Relaxed structures from a DFT study of Hf on Al's site next to interstitial H in AlN (P63mc)

They can include metastable forms and reference structures, such as a clean host or a free molecule. Learned potentials proposed many of the starting structures, and made any amorphous part.

A periodic cell (Al149HHfN150, charge +2), relaxed in DD-r2SCAN (23.6% exact exchange):
301
Lattice="15.468 0 0 -7.734 13.3956 0 0 0 14.8518" pbc="T T T"
H 4.196 13.14 1.481
N 3.353 12.653 1.781
N 0.005 1.79 1.888
N 3.089 1.789 1.886
N 6.164 1.806 1.884
N 9.264 1.788 1.89
N 12.39 1.802 1.883
N -1.541 4.467 1.885
N 1.546 4.461 1.886
N 4.635 4.463 1.886
N 7.726 4.468 1.887
N 10.826 4.462 1.89
N -3.094 7.143 1.888
N -0.007 7.124 1.885
N 3.098 7.116 1.884
N 6.185 7.137 1.887
N 9.279 7.144 1.888
N 1.547 9.717 1.854
N -4.643 9.825 1.888
N -1.545 9.826 1.888
N 4.633 9.809 1.89
N 7.729 9.826 1.89
N -6.184 12.508 1.885
N -3.115 12.508 1.886
N 6.208 12.51 1.883
N -0.093 12.558 1.853
Hf 1.616 11.651 2.346
Al 1.551 0.897 2.474
Al 4.624 0.9 2.474
Al 13.952 0.912 2.49
Al 7.686 0.955 2.488
Al 10.827 1.079 2.546
Al 0.004 3.576 2.474
Al 3.091 3.571 2.474
Al 6.174 3.587 2.476
Al 9.266 3.603 2.477
Al 12.389 3.602 2.475
Al -1.554 6.244 2.475
Al 1.543 6.236 2.474
Al 4.646 6.234 2.476
Al 7.735 6.253 2.474
Al 10.825 6.255 2.474
Al -3.105 8.925 2.473
Al -0.04 8.88 2.482
Al 3.122 8.859 2.488
Al 6.206 8.904 2.477
Al 9.282 8.927 2.474
Al 4.8 11.518 2.546
Al -4.651 11.608 2.476
Al -1.612 11.602 2.482
Al 7.766 11.609 2.475
N 1.545 0.892 4.364
N 4.64 0.893 4.364
N 7.732 0.895 4.367
N 10.823 0.898 4.385
N 13.918 0.892 4.373
N -0.002 3.572 4.364
N 3.092 3.572 4.364
N 6.186 3.573 4.366
N 9.279 3.569 4.365
N 12.373 3.57 4.363
N -1.548 6.252 4.365
N 1.545 6.252 4.364
N 4.64 6.251 4.366
N 7.733 6.252 4.363
N 10.826 6.251 4.363
N -3.092 8.932 4.363
N 0.003 8.934 4.364
N 3.093 8.929 4.367
N 6.183 8.932 4.365
N 9.279 8.931 4.363
N -4.641 11.609 4.365
N -1.544 11.612 4.364
N 1.563 11.62 4.378
N 4.642 11.605 4.385
N 7.731 11.611 4.363
Al 0.007 1.791 4.957
Al 3.091 1.788 4.952
Al 6.174 1.794 4.96
Al 9.265 1.8 4.982
Al 12.39 1.801 4.978
Al -1.544 4.468 4.955
Al 1.546 4.463 4.952
Al 4.637 4.464 4.954
Al 7.729 4.47 4.955
Al 10.826 4.47 4.954
Al -3.096 7.145 4.951
Al -0.002 7.136 4.957
Al 3.093 7.13 4.961
Al 6.188 7.139 4.955
Al 9.28 7.145 4.951
Al -4.642 9.823 4.951
Al -1.553 9.821 4.959
Al 1.547 9.793 4.981
Al 4.644 9.804 4.982
Al 7.737 9.822 4.954
Al -6.185 12.505 4.954
Al -3.103 12.506 4.957
Al -0.028 12.519 4.98
Al 3.125 12.522 5.01
Al 6.207 12.51 4.978
N -0.001 1.786 6.843
N 3.093 1.786 6.84
N 6.188 1.785 6.845
N -1.548 4.466 6.841
N 1.546 4.466 6.84
N 4.639 4.466 6.842
N 7.733 4.465 6.841
N 10.826 4.465 6.841
N -3.094 7.145 6.839
N 0 7.148 6.843
N 3.092 7.147 6.845
N 6.186 7.145 6.841
N 9.28 7.145 6.839
N -4.641 9.824 6.839
N -1.545 9.826 6.845
N 7.732 9.824 6.841
N -6.188 12.503 6.841
N -3.092 12.502 6.843
N 9.279 1.784 6.859
N 12.372 1.785 6.856
N 1.547 9.828 6.853
N 4.637 9.825 6.859
N 0.003 12.502 6.853
N 3.096 12.505 6.869
N 6.184 12.502 6.856
Al 1.548 0.894 7.428
Al 4.636 0.894 7.429
Al 7.728 0.897 7.445
Al 13.926 0.897 7.438
Al 0 3.574 7.428
Al 3.092 3.572 7.426
Al 6.185 3.575 7.429
Al 9.279 3.581 7.433
Al 12.374 3.58 7.433
Al 1.545 6.249 7.429
Al 4.641 6.25 7.429
Al -1.55 6.252 7.427
Al 7.734 6.252 7.427
Al 10.826 6.254 7.426
Al -3.097 8.929 7.427
Al -0.005 8.928 7.438
Al 3.093 8.925 7.445
Al 6.193 8.926 7.433
Al 9.281 8.929 7.426
Al -4.642 11.608 7.427
Al -1.552 11.608 7.438
Al 7.74 11.607 7.433
Al 10.827 0.901 7.456
Al 1.545 11.609 7.454
Al 4.646 11.607 7.456
N 1.546 0.893 9.316
N 4.638 0.894 9.317
N 7.731 0.891 9.331
N 10.827 0.891 9.344
N 13.922 0.895 9.323
N -0.001 3.573 9.316
N 3.092 3.572 9.315
N 6.186 3.573 9.317
N 9.279 3.575 9.319
N 12.373 3.575 9.319
N -1.548 6.253 9.315
N 1.546 6.251 9.317
N 4.64 6.252 9.317
N 7.733 6.252 9.315
N 10.826 6.252 9.315
N -3.095 8.931 9.315
N 0.001 8.932 9.327
N 3.089 8.93 9.331
N 6.188 8.929 9.319
N 9.28 8.93 9.315
N -4.641 11.609 9.315
N -1.546 11.611 9.327
N 1.547 11.611 9.345
N 4.637 11.611 9.344
N 7.735 11.608 9.319
Al 0.004 1.79 9.902
Al 3.091 1.788 9.9
Al 6.179 1.791 9.901
Al 9.274 1.796 9.902
Al 12.382 1.795 9.902
Al -1.545 4.468 9.899
Al 1.546 4.464 9.9
Al 4.638 4.465 9.898
Al 7.731 4.469 9.901
Al 10.826 4.47 9.901
Al -3.096 7.144 9.899
Al -0.002 7.139 9.899
Al 3.092 7.136 9.901
Al 6.188 7.141 9.901
Al 9.28 7.145 9.899
Al -4.642 9.823 9.899
Al -1.553 9.821 9.901
Al 1.544 9.818 9.915
Al 4.645 9.814 9.902
Al 7.737 9.821 9.901
Al -6.185 12.504 9.899
Al -3.1 12.505 9.899
Al -0.007 12.504 9.915
Al 3.092 12.503 9.927
Al 6.197 12.506 9.902
N 0.002 1.788 11.793
N 3.092 1.787 11.79
N 6.181 1.789 11.791
N 9.274 1.796 11.791
N 12.382 1.795 11.792
N -1.545 4.467 11.789
N 1.546 4.464 11.79
N 4.638 4.465 11.788
N 7.731 4.467 11.791
N 10.826 4.468 11.792
N -3.095 7.144 11.79
N -0.001 7.14 11.789
N 3.092 7.139 11.791
N 6.187 7.142 11.791
N 9.28 7.145 11.79
N -4.642 9.823 11.79
N -1.552 9.821 11.791
N 1.544 9.822 11.819
N 4.644 9.814 11.791
N 7.734 9.822 11.792
N -6.185 12.505 11.789
N -3.099 12.505 11.789
N -0.004 12.502 11.819
N 3.089 12.501 11.849
N 6.197 12.506 11.792
Al 10.828 0.929 12.345
Al 4.671 11.593 12.345
Al 1.548 0.894 12.372
Al 4.634 0.895 12.371
Al 7.725 0.91 12.364
Al 13.928 0.898 12.369
Al 0.001 3.574 12.372
Al 3.092 3.572 12.371
Al 6.183 3.578 12.37
Al 9.277 3.585 12.372
Al 12.377 3.586 12.367
Al 1.545 6.246 12.371
Al 4.642 6.246 12.37
Al -1.551 6.25 12.37
Al 7.734 6.252 12.372
Al 10.825 6.255 12.373
Al -3.102 8.927 12.372
Al -0.017 8.916 12.364
Al 3.103 8.916 12.364
Al 6.196 8.922 12.372
Al 9.282 8.928 12.373
Al -4.644 11.608 12.37
Al -1.568 11.603 12.364
Al 1.527 11.599 12.374
Al 7.746 11.606 12.367
N 10.831 0.923 14.243
N 4.667 11.599 14.243
N 1.545 0.893 14.265
N 4.637 0.893 14.265
N 7.729 0.91 14.259
N 13.919 0.893 14.268
N -0.002 3.572 14.264
N 3.092 3.572 14.264
N 6.185 3.578 14.262
N 9.279 3.578 14.268
N 12.374 3.587 14.261
N 4.643 6.248 14.262
N -1.552 6.251 14.262
N 1.544 6.25 14.265
N 7.734 6.252 14.264
N 10.825 6.253 14.266
N -3.099 8.928 14.266
N -0.017 8.918 14.257
N 3.105 8.919 14.259
N 6.191 8.927 14.268
N 9.281 8.928 14.266
N -4.644 11.607 14.262
N -1.567 11.602 14.257
N 7.746 11.604 14.261
N 1.536 11.604 14.353
Al 3.124 12.521 14.612
Al 0.006 1.791 14.846
Al 3.089 1.789 14.846
Al 6.17 1.802 14.842
Al 9.274 1.802 14.834
Al 12.389 1.818 14.824
Al -1.543 4.471 14.844
Al 1.547 4.461 14.846
Al 4.637 4.464 14.845
Al 7.728 4.471 14.845
Al 10.826 4.475 14.846
Al -3.098 7.143 14.847
Al -0.008 7.127 14.844
Al 3.098 7.123 14.842
Al 6.189 7.137 14.845
Al 9.28 7.144 14.847
Al -4.645 9.822 14.847
Al -1.561 9.816 14.842
Al 1.54 9.754 14.79
Al 4.65 9.81 14.834
Al 7.74 9.818 14.846
Al -6.181 12.505 14.844
Al -3.113 12.506 14.844
Al -0.064 12.533 14.79
Al 6.221 12.5 14.824

A periodic cell (Al149HHfN150), relaxed in DD-r2SCAN (23.6% exact exchange):
301
Lattice="15.468 0 0 -7.734 13.3956 0 0 0 14.8518" pbc="T T T"
Al 9.317 1.723 0.032
Al 0.006 1.79 0.001
Al 3.084 1.789 0
Al -1.541 4.469 0.001
Al 1.545 4.465 0
Al 4.63 4.48 0.003
Al 7.744 4.456 0
Al 10.827 4.454 0.003
Al -3.105 7.125 0.002
Al -0.003 7.136 0
Al 3.101 7.129 0.003
Al 9.277 7.139 0.001
Al -4.655 9.816 -0.001
Al -1.584 9.778 0.002
Al 4.636 9.838 0
Al 7.727 9.824 0.001
Al -6.211 12.504 0.002
Al -3.153 12.495 0.002
Al 6.177 12.509 0.003
Al 3.056 12.567 0.032
H 9.296 0.01 0.596
N 0.004 1.79 1.893
N 3.095 1.786 1.892
N 6.191 1.786 1.886
N 9.288 1.823 1.946
N 12.379 1.79 1.89
N -1.543 4.468 1.893
N 1.547 4.466 1.891
N 4.638 4.466 1.895
N 7.732 4.47 1.895
N 10.834 4.473 1.897
N -3.095 7.141 1.893
N 0 7.147 1.892
N 3.093 7.143 1.894
N 6.185 7.144 1.89
N 9.28 7.145 1.893
N -4.644 9.822 1.893
N -1.556 9.816 1.894
N 1.547 9.828 1.886
N 4.643 9.82 1.895
N 7.733 9.824 1.893
N -6.191 12.505 1.893
N -3.106 12.5 1.894
N 3.128 12.492 1.946
N 6.196 12.506 1.897
N -0.033 12.485 2.002
Al 1.546 0.894 2.477
Al 4.64 0.893 2.478
Al 7.744 0.92 2.519
Al 10.834 0.898 2.498
Al 13.923 0.895 2.476
Al 0.001 3.574 2.476
Al 3.092 3.573 2.476
Al 6.188 3.578 2.478
Al 9.285 3.595 2.491
Al 12.376 3.574 2.476
Al -1.547 6.252 2.476
Al 1.546 6.251 2.476
Al 4.641 6.253 2.478
Al 7.731 6.254 2.474
Al 10.827 6.253 2.478
Al -3.103 8.922 2.48
Al -0.001 8.932 2.478
Al 3.098 8.93 2.478
Al 6.187 8.928 2.474
Al 9.276 8.929 2.476
Al -4.653 11.607 2.48
Al -1.587 11.587 2.516
Al 1.574 11.607 2.519
Al 4.661 11.603 2.491
Al 7.734 11.61 2.478
N 1.548 0.893 4.367
N 4.641 0.892 4.371
N 7.731 0.9 4.396
N 10.832 0.896 4.388
N 13.924 0.894 4.368
N 0.001 3.574 4.366
N 3.093 3.572 4.366
N 6.186 3.572 4.37
N 9.281 3.585 4.383
N 12.376 3.575 4.368
N -1.548 6.253 4.367
N 1.546 6.252 4.366
N 4.64 6.252 4.368
N 7.732 6.254 4.366
N 10.827 6.255 4.368
N -3.097 8.929 4.371
N -0.002 8.933 4.371
N 3.092 8.931 4.37
N 6.188 8.929 4.366
N 9.279 8.93 4.368
N -4.644 11.609 4.371
N -1.563 11.601 4.395
N 1.55 11.605 4.396
N 4.651 11.605 4.383
N 7.736 11.608 4.369
Al 0.001 1.788 4.949
Al 3.092 1.787 4.95
Al -1.545 4.467 4.949
Al -0.001 7.143 4.95
Al 3.093 7.143 4.95
Al 6.182 1.79 4.965
Al 9.284 1.796 4.96
Al 12.381 1.791 4.954
Al 1.546 4.466 4.95
Al 4.638 4.467 4.95
Al 7.732 4.471 4.954
Al 10.831 4.471 4.954
Al -3.095 7.143 4.953
Al 6.187 7.145 4.952
Al 9.279 7.145 4.952
Al -4.645 9.822 4.954
Al -1.553 9.816 4.965
Al 1.547 9.819 4.965
Al 4.644 9.82 4.954
Al 7.733 9.823 4.952
Al -6.19 12.503 4.953
Al -3.104 12.503 4.965
Al -0.006 12.5 4.957
Al 3.103 12.502 4.96
Al 6.193 12.504 4.954
N 0.002 1.788 6.839
N 3.091 1.788 6.839
N 12.38 1.79 6.842
N -1.545 4.467 6.839
N 1.546 4.466 6.84
N 4.638 4.466 6.84
N 7.731 4.47 6.842
N 10.83 4.469 6.842
N -3.095 7.144 6.843
N -0.001 7.142 6.839
N 3.092 7.143 6.84
N 6.187 7.145 6.843
N 9.279 7.145 6.843
N -4.644 9.823 6.844
N 4.642 9.82 6.842
N 7.733 9.823 6.843
N -6.189 12.503 6.843
N 6.191 12.504 6.842
N 6.183 1.788 6.854
N 9.279 1.789 6.851
N -1.551 9.821 6.853
N 1.546 9.821 6.854
N -3.098 12.502 6.853
N -0.004 12.501 6.851
N 3.094 12.501 6.851
Al 1.545 0.894 7.425
Al 4.633 0.895 7.426
Al 7.733 0.892 7.431
Al 10.832 0.897 7.418
Al 13.925 0.894 7.423
Al 0 3.573 7.424
Al 3.092 3.573 7.424
Al 6.185 3.579 7.425
Al 9.28 3.579 7.421
Al 12.376 3.577 7.424
Al -1.548 6.251 7.425
Al 1.546 6.251 7.424
Al 4.64 6.252 7.425
Al 7.732 6.253 7.429
Al 10.826 6.252 7.428
Al -3.1 8.927 7.429
Al -0.003 8.924 7.426
Al 3.098 8.927 7.424
Al 6.187 8.93 7.429
Al 9.277 8.929 7.428
Al -4.647 11.607 7.429
Al -1.549 11.609 7.434
Al 1.545 11.61 7.431
Al 4.646 11.607 7.421
Al 7.733 11.609 7.428
N 1.545 0.893 9.315
N 4.63 0.893 9.31
N 7.73 0.89 9.33
N 10.835 0.898 9.303
N 13.927 0.892 9.31
N 0 3.573 9.315
N 3.092 3.573 9.314
N 6.186 3.581 9.31
N 9.28 3.58 9.307
N 12.375 3.579 9.31
N -1.549 6.251 9.315
N 1.546 6.251 9.314
N 4.64 6.252 9.314
N 7.732 6.252 9.32
N 10.824 6.252 9.318
N -3.101 8.927 9.317
N -0.006 8.923 9.31
N 3.1 8.926 9.31
N 6.186 8.93 9.32
N 9.277 8.929 9.319
N -4.648 11.606 9.317
N -1.549 11.609 9.333
N 1.541 11.609 9.33
N 4.646 11.606 9.307
N 7.732 11.608 9.318
Al 0 1.787 9.9
Al 3.087 1.789 9.9
Al 6.171 1.797 9.878
Al 9.291 1.795 9.879
Al 12.384 1.793 9.886
Al -1.547 4.466 9.9
Al 1.545 4.465 9.9
Al 4.637 4.469 9.898
Al 7.736 4.466 9.903
Al 10.827 4.465 9.902
Al -3.097 7.14 9.901
Al -0.002 7.139 9.9
Al 3.094 7.141 9.898
Al 6.186 7.145 9.904
Al 9.279 7.144 9.904
Al -4.646 9.821 9.903
Al -1.552 9.812 9.893
Al 1.547 9.806 9.878
Al 4.641 9.826 9.903
Al 7.731 9.824 9.904
Al -6.194 12.503 9.901
Al -3.107 12.506 9.893
Al -0.004 12.501 9.916
Al 3.106 12.509 9.879
Al 6.186 12.503 9.902
N 0.003 1.789 11.789
N 3.086 1.789 11.791
N 6.156 1.806 11.756
N 9.296 1.796 11.757
N 12.395 1.799 11.765
N -1.543 4.468 11.789
N 1.546 4.466 11.79
N 4.633 4.47 11.786
N 7.737 4.461 11.796
N 10.828 4.462 11.792
N -3.098 7.136 11.791
N -0.002 7.138 11.791
N 3.094 7.137 11.786
N 6.186 7.145 11.795
N 9.279 7.142 11.794
N -4.646 9.821 11.794
N -1.554 9.805 11.781
N 1.547 9.789 11.756
N 4.637 9.83 11.796
N 7.73 9.824 11.794
N -6.197 12.504 11.791
N -3.114 12.507 11.781
N 3.109 12.513 11.757
N 6.184 12.505 11.792
N -0.004 12.501 11.852
Al 10.851 0.908 12.345
Al 7.723 0.957 12.294
Al -1.594 11.583 12.346
Al 1.596 11.57 12.294
Al 1.542 0.894 12.376
Al 4.631 0.897 12.368
Al 13.924 0.897 12.374
Al 0 3.573 12.375
Al 3.091 3.575 12.375
Al 6.179 3.584 12.371
Al 9.287 3.565 12.394
Al 12.379 3.574 12.374
Al -1.549 6.248 12.376
Al 1.547 6.249 12.375
Al 7.733 6.248 12.38
Al 10.823 6.244 12.379
Al 4.639 6.252 12.376
Al -3.105 8.917 12.376
Al -0.002 8.922 12.367
Al 3.099 8.918 12.371
Al 6.183 8.933 12.38
Al 9.274 8.927 12.379
Al -4.658 11.608 12.376
Al 4.636 11.62 12.394
Al 7.725 11.611 12.379
N 10.909 0.941 14.201
N 7.677 1.077 14.154
N -1.68 11.534 14.231
N 1.676 11.47 14.153
N 1.546 0.893 14.268
N 4.63 0.891 14.266
N 13.941 0.899 14.266
N 0.003 3.575 14.267
N 3.091 3.574 14.268
N 6.166 3.61 14.262
N 9.291 3.554 14.283
N 12.388 3.588 14.266
N 1.546 6.25 14.268
N 7.733 6.247 14.27
N 10.82 6.241 14.269
N -1.548 6.252 14.268
N 4.641 6.252 14.266
N -3.12 8.901 14.266
N -0.008 8.924 14.266
N 3.115 8.895 14.262
N 6.183 8.933 14.27
N 9.27 8.925 14.269
N -4.68 11.603 14.266
N 4.629 11.629 14.283
N 7.721 11.609 14.269
Al 6.143 1.848 14.843
Al 12.403 1.804 14.842
Al 1.577 9.756 14.843
Hf 0.074 12.546 14.779
Al 6.187 7.145 14.85

A periodic cell (Al149HHfN150, charge -1, net moment 1 μB), relaxed in DD-r2SCAN (23.6% exact exchange):
301
Lattice="15.468 0 0 -7.734 13.3956 0 0 0 14.8518" pbc="T T T"
Al 0.001 1.788 0.002
Al 3.091 1.785 0.001
Al 6.175 1.802 0.003
Al 9.288 1.771 -0.001
Al 12.371 1.775 0.002
Al -1.543 4.47 0.002
Al 4.636 4.464 0.005
Al 7.732 4.467 0
Al 10.829 4.463 0.002
Al 3.041 7.124 0.017
Al 9.277 7.146 0
Al 0.069 7.187 0.023
Al 6.163 7.161 0.002
Al -4.664 9.826 0.003
Al 7.727 9.829 0.006
Al 4.611 9.893 0.026
Al 3.101 12.407 0.025
Al -6.185 12.507 0.002
Al -3.106 12.51 0
H 3.112 10.701 0.588
N 0.003 1.786 1.895
N 3.093 1.785 1.894
N 6.184 1.787 1.896
N 9.278 1.791 1.897
N 12.38 1.793 1.897
N -1.549 4.458 1.896
N 1.548 4.465 1.892
N 4.643 4.457 1.9
N 7.734 4.464 1.893
N 10.827 4.465 1.895
N -3.098 7.144 1.895
N -0.018 7.126 1.932
N 3.113 7.132 1.93
N 6.196 7.138 1.9
N 9.282 7.145 1.893
N -4.641 9.826 1.895
N -1.55 9.82 1.888
N 7.748 9.826 1.9
N -6.184 12.505 1.894
N -3.094 12.503 1.894
N 0 12.507 1.892
N 3.102 12.538 1.944
N 6.191 12.504 1.892
N 4.681 9.806 1.951
N 1.534 9.825 2.072
Al 1.547 0.894 2.476
Al 4.64 0.893 2.476
Al 7.734 0.897 2.475
Al 10.832 0.911 2.484
Al 13.921 0.894 2.474
Al 0 3.574 2.474
Al 3.093 3.573 2.475
Al 6.189 3.571 2.478
Al 9.28 3.573 2.474
Al 12.375 3.572 2.475
Al -1.557 6.241 2.48
Al 4.654 6.243 2.484
Al 7.738 6.248 2.474
Al 1.547 6.256 2.485
Al 10.827 6.251 2.474
Al -3.096 8.929 2.474
Al -0.019 8.905 2.517
Al 3.123 8.917 2.536
Al 6.211 8.921 2.491
Al 9.285 8.93 2.478
Al -4.64 11.61 2.476
Al -1.542 11.606 2.474
Al 1.557 11.64 2.52
Al 4.642 11.608 2.493
Al 7.735 11.61 2.475
N 1.548 0.893 4.367
N 4.64 0.894 4.367
N 7.733 0.897 4.369
N 10.829 0.907 4.38
N 13.922 0.895 4.368
N -0.001 3.572 4.367
N 3.094 3.57 4.368
N 6.191 3.571 4.369
N 9.281 3.575 4.368
N 12.373 3.574 4.368
N -1.556 6.244 4.377
N 1.547 6.248 4.382
N 4.651 6.244 4.38
N 7.74 6.248 4.368
N 10.826 6.25 4.367
N -3.097 8.93 4.368
N -0.019 8.922 4.404
N 3.108 8.922 4.414
N 6.204 8.923 4.386
N 9.285 8.928 4.369
N -4.64 11.61 4.367
N -1.547 11.609 4.37
N 1.545 11.629 4.406
N 4.646 11.612 4.387
N 7.738 11.61 4.368
Al 0.001 1.787 4.948
Al 3.094 1.786 4.949
Al 1.547 4.461 4.95
Al -4.641 9.823 4.95
Al 1.544 9.824 4.941
Al -6.186 12.504 4.949
Al -3.095 12.504 4.946
Al 6.187 1.787 4.95
Al 9.28 1.791 4.953
Al 12.377 1.791 4.953
Al -1.55 4.462 4.952
Al 4.643 4.46 4.951
Al 7.736 4.465 4.953
Al 10.827 4.466 4.952
Al -3.097 7.142 4.951
Al -0.007 7.135 4.958
Al 3.1 7.133 4.962
Al 6.196 7.139 4.956
Al 9.282 7.143 4.953
Al -1.555 9.823 4.961
Al 4.656 9.823 4.961
Al 7.743 9.824 4.953
Al -0.005 12.51 4.962
Al 3.098 12.515 4.958
Al 6.193 12.506 4.952
N 0.002 1.786 6.838
N 3.093 1.785 6.839
N 6.185 1.788 6.84
N 9.279 1.791 6.842
N 12.376 1.79 6.842
N -1.549 4.462 6.841
N 1.546 4.458 6.838
N 4.642 4.46 6.84
N 7.735 4.465 6.845
N 10.827 4.466 6.845
N -3.099 7.143 6.841
N -0.005 7.14 6.848
N 6.194 7.14 6.843
N 9.281 7.143 6.845
N -4.643 9.825 6.84
N -1.554 9.825 6.85
N 1.545 9.824 6.841
N 7.741 9.825 6.841
N -6.185 12.505 6.839
N -3.098 12.506 6.835
N -0.005 12.508 6.849
N 3.095 12.509 6.848
N 6.195 12.508 6.84
N 3.096 7.137 6.851
N 4.648 9.824 6.851
Al 1.547 0.894 7.424
Al 4.639 0.894 7.424
Al 7.733 0.9 7.425
Al 10.828 0.899 7.424
Al 13.922 0.897 7.423
Al -0.002 3.57 7.424
Al 3.095 3.57 7.423
Al 6.188 3.572 7.428
Al 9.281 3.573 7.432
Al 12.374 3.573 7.431
Al -1.553 6.248 7.423
Al 1.544 6.244 7.416
Al 4.648 6.246 7.421
Al 7.736 6.25 7.433
Al 10.826 6.251 7.431
Al -3.101 8.927 7.424
Al -0.001 8.931 7.42
Al 3.093 8.931 7.418
Al 6.196 8.927 7.42
Al 9.281 8.93 7.428
Al -4.642 11.61 7.423
Al -1.554 11.614 7.419
Al 1.546 11.609 7.42
Al 4.645 11.615 7.416
Al 7.738 11.61 7.423
N 1.546 0.894 9.313
N 4.639 0.895 9.313
N 7.733 0.903 9.31
N 10.826 0.901 9.31
N 13.921 0.9 9.31
N -0.005 3.571 9.311
N 3.096 3.57 9.31
N 6.188 3.574 9.317
N 9.28 3.573 9.322
N 12.372 3.573 9.32
N -1.556 6.248 9.309
N 1.541 6.241 9.297
N 4.65 6.245 9.304
N 7.734 6.251 9.324
N 10.825 6.25 9.322
N -3.105 8.925 9.309
N -0.004 8.932 9.315
N 3.092 8.93 9.314
N 6.197 8.925 9.303
N 9.279 8.929 9.317
N -4.643 11.61 9.312
N -1.558 11.616 9.299
N 1.543 11.609 9.315
N 4.647 11.619 9.297
N 7.739 11.608 9.309
Al -0.002 1.788 9.9
Al 3.092 1.787 9.9
Al 6.185 1.789 9.902
Al 9.282 1.786 9.908
Al 12.372 1.786 9.906
Al -1.549 4.466 9.906
Al 1.545 4.458 9.891
Al 4.641 4.466 9.903
Al 7.733 4.466 9.909
Al 10.827 4.465 9.909
Al -3.094 7.143 9.907
Al -0.004 7.135 9.882
Al 3.094 7.126 9.866
Al 6.185 7.146 9.909
Al 9.28 7.144 9.909
Al -4.645 9.824 9.901
Al -1.562 9.831 9.876
Al 1.545 9.824 9.902
Al 4.656 9.831 9.866
Al 7.733 9.823 9.903
Al -6.188 12.504 9.9
Al -3.099 12.506 9.899
Al -0.013 12.51 9.878
Al 3.098 12.508 9.883
Al 6.194 12.509 9.887
N 3.092 7.109 11.735
N -1.581 9.841 11.749
N 4.668 9.84 11.734
N 0.001 1.787 11.788
N 3.091 1.786 11.789
N 6.18 1.792 11.789
N 9.282 1.782 11.798
N 12.372 1.785 11.796
N 1.544 4.447 11.771
N -1.549 4.466 11.796
N 4.639 4.463 11.791
N 7.733 4.466 11.799
N 10.826 4.465 11.797
N -3.091 7.144 11.798
N -0.003 7.131 11.758
N 6.179 7.15 11.802
N 9.279 7.144 11.798
N -4.652 9.826 11.789
N 1.547 9.819 11.817
N 7.733 9.826 11.792
N -6.187 12.506 11.788
N -3.106 12.51 11.787
N -0.031 12.519 11.752
N 3.101 12.507 11.76
N 6.207 12.517 11.764
Al -0.053 8.921 12.319
Al 3.149 8.896 12.269
Al 4.659 11.621 12.344
Al 1.528 11.653 12.329
Al 1.545 0.895 12.376
Al 4.636 0.897 12.377
Al 7.726 0.898 12.378
Al 10.83 0.879 12.4
Al 13.923 0.895 12.376
Al -0.001 3.571 12.377
Al 3.091 3.571 12.376
Al 6.183 3.575 12.381
Al 9.281 3.569 12.385
Al 12.374 3.57 12.385
Al 1.544 6.235 12.35
Al 4.629 6.25 12.393
Al -1.537 6.254 12.398
Al 7.727 6.255 12.386
Al 10.828 6.251 12.384
Al -3.105 8.934 12.376
Al 6.18 8.943 12.397
Al 9.273 8.933 12.382
Al -4.645 11.611 12.376
Al -1.558 11.615 12.365
Al 7.734 11.613 12.375
N 3.3 8.797 14.1
N 1.541 6.184 14.22
N -0.191 8.9 14.157
N 4.721 11.662 14.199
N 1.469 11.767 14.168
N 1.547 0.894 14.268
N 4.634 0.898 14.269
N 7.708 0.93 14.267
N 10.836 0.871 14.286
N 13.933 0.908 14.267
N -0.004 3.561 14.267
N 3.095 3.559 14.268
N 6.182 3.579 14.27
N 9.281 3.57 14.274
N 12.375 3.57 14.273
N -1.529 6.25 14.285
N 4.63 6.23 14.282
N 10.827 6.25 14.273
N 7.726 6.256 14.274
N -3.143 8.932 14.265
N 9.269 8.931 14.27
N 6.191 8.953 14.285
N -4.646 11.613 14.268
N -1.574 11.624 14.26
N 7.752 11.616 14.267
Al 1.542 4.446 14.845
Al -3.081 7.144 14.85
Hf 1.655 9.726 14.827
Al -1.607 9.832 14.837
Al -0.036 12.544 14.84
Al 6.209 12.52 14.842
